First-principles data

DFT-r2SCAN run on amorphous InGaZnO4, O atom (bonded to 1 Ga and 2 Zn; 2.77 Å from the defect) at an O vacancy holding two H (charge +2; as one H on metal and a hydroxyl; the missing O was bonded to 3 In and 1 Zn; nearest metals In at 1.8 Å, Zn at 2.0 Å, In at 2.4 Å, In at 2.6 Å and Ga at 3.5 Å) (remark: not checked against measurements; a learned potential made the glass; includes a lasting rearrangement of the glass; without the cell's charged background, about 0.2 eV higher per unit of positive charge; with the core hole its sign may differ) finished: initial-state O 1s binding-energy shift (relative to its element's mean in the defect-free film) = 0.60 eV, initial-state O 1s binding-energy shift (relative to the same atom without the defect) = 0.23 eV